Calculated properties

crystal, symmetry, case, theory, work function [eV]
NbWO4, #8, "2D sheet, 2 layers", LDA, 7.51